Crystal	Space group	Functional	Remark	E_f [eV/atom]
AgCo	R-3m	r2SCAN	doubtful: it includes the strain energy of another functional's geometry	0.4
Ag₃Bi	Pm3̄m, cubic	LDA	-	0.1